We ran GW (G0W0 from r2SCAN) on smithsonite (ZnCO3) (R-3c) and found that its calculated direct band gap is 7.90 eV, its quasiparticle residue at the top of the valence band is 0.80, its spectral weight of the quasiparticle peak at the CBM is 0.84, its calculated electronic band gap Eg with SOC included is 6.93 eV and its calculated smallest direct gap including spin–orbit coupling (SOC) is 7.89 eV.

We ran HSE06 on BaCuSiTe3 (#7) and found that its calculated direct band gap is 2.26 eV, its calculated electronic band gap Eg with SOC included is 1.96 eV and its calculated smallest direct gap including spin–orbit coupling (SOC) is 2.07 eV. As measured, BaCuSiTe3 (monoclinic) has a band gap of 1.65 eV.

When Sc2CO (#166) is calculated with HSE06, the calculated direct band gap is 1.00 eV, the calculated electronic band gap Eg with SOC included is 0.38 eV and the calculated smallest direct gap including spin–orbit coupling (SOC) is 1.00 eV.

When C9H16N2O3 (#2) is calculated with HSE06, the calculated direct band gap is 5.44 eV and the calculated electronic band gap Eg with SOC included is 5.44 eV.

When ZnH2SBr2 (Cmc21) is calculated with r2SCAN+rVV10, the calculated direct band gap is 3.29 eV.

When KCuUSe3 (#63) is calculated with HSE06, the calculated direct band gap is 2.20 eV.

When Lu3Ni5O12 (#230) is calculated with HSE06, the calculated direct band gap is 1.86 eV.

When MnGa2Br4Cl4 (#12) is calculated with HSE06, the calculated direct band gap is 4.22 eV.

When CsRbAgAs (#11) is calculated with r2SCAN+rVV10, the calculated direct band gap is 1.32 eV.

When NaTl2PaBr8 (#10) is calculated with HSE06, the calculated direct band gap is 2.03 eV, the calculated electronic band gap Eg with SOC included is 1.84 eV and the calculated smallest direct gap including spin–orbit coupling (SOC) is 1.87 eV.

When Rb2Ac2PaS6 (#12) is calculated with HSE06, the calculated direct band gap is 2.23 eV.

When green phase BaTm2CuO5 is calculated with HSE06 (remark: 4f levels left out), the calculated direct band gap is 3.76 eV.

We ran HSE06 on CaCrB3O7 (#67) and found that its calculated direct band gap is 4.59 eV.

We ran HSE06 on K2Na3GaBr6 (#12) and found that its calculated direct band gap is 4.27 eV and its calculated electronic band gap Eg with SOC included is 4.20 eV.

We ran HSE06 on Cs2TlWF6 (#225) and found that its calculated direct band gap is 2.92 eV.

We ran HSE06 on Rb2Li2PdO4 (#12) and found that its calculated direct band gap is 2.73 eV and its calculated electronic band gap Eg with SOC included is 2.41 eV.

When BaSrGa4O8 (#162) is calculated with HSE06, the calculated direct band gap is 4.60 eV and the calculated electronic band gap Eg with SOC included is 4.59 eV.

When K3Zn2MnF9 (P4/mmm) is calculated with HSE06, the calculated direct band gap is 4.42 eV.

When Ba3Sn2Sb2 (#12) is calculated with HSE06, the calculated direct band gap is 0.18 eV, the calculated electronic band gap Eg with SOC included is 0.05 eV and the calculated smallest direct gap including spin–orbit coupling (SOC) is 0.05 eV.

We ran HSE06 on Pb2(OH)2BrCl (Cm) and found that its calculated direct band gap is 3.59 eV, its calculated electronic band gap Eg with SOC included is 3.22 eV and its calculated smallest direct gap including spin–orbit coupling (SOC) is 3.23 eV.

We ran HSE06 on RbNb4Br11 (#51) and found that its calculated direct band gap is 1.16 eV and its calculated electronic band gap Eg with SOC included is 1.10 eV.

We ran r2SCAN+rVV10 on C4H10N2O (#14) and found that its calculated direct band gap is 6.00 eV.

When LaBi3Fe4O12 (#6) is calculated with HSE06, the calculated direct band gap is 3.25 eV and the calculated electronic band gap Eg with SOC included is 2.93 eV.

We ran HSE06 on InAlP2S8 (#16) and found that its calculated direct band gap is 3.61 eV and its calculated electronic band gap Eg with SOC included is 3.61 eV.

We ran HSE06 on C7H6CuMo2N4O7 (#2) and found that its calculated direct band gap is 3.20 eV.

When Mn2F7 (#12) is calculated with r2SCAN+U, the calculated direct band gap is 0.57 eV.

When MnCr2TiSe6 (#146) is calculated with HSE06, the calculated direct band gap is 0.84 eV.

We ran HSE06 on K3TcO4 (#31) and found that its calculated direct band gap is 2.49 eV and its calculated electronic band gap Eg with SOC included is 2.40 eV.

When C4H12N2O13Sr2 (#2) is calculated with HSE06, the calculated direct band gap is 4.97 eV and the calculated electronic band gap Eg with SOC included is 4.97 eV.

When KLiHfF6 (#163) is calculated with HSE06, the calculated direct band gap is 9.83 eV, the calculated electronic band gap Eg with SOC included is 9.77 eV and the calculated smallest direct gap including spin–orbit coupling (SOC) is 9.81 eV.

We ran HSE06 on Cs2Rb3TlBr6 (#12) and found that its calculated direct band gap is 4.83 eV, its calculated electronic band gap Eg with SOC included is 4.49 eV and its calculated smallest direct gap including spin–orbit coupling (SOC) is 4.50 eV.

We ran GW (G0W0 from r2SCAN) on double perovskite Ca2AlTaO6 and found that its calculated direct band gap is 6.75 eV, its quasiparticle residue at the top of the valence band is 0.78, its spectral weight of the quasiparticle peak at the CBM is 0.82, its calculated electronic band gap Eg with SOC included is 6.58 eV and its calculated smallest direct gap including spin–orbit coupling (SOC) is 6.66 eV.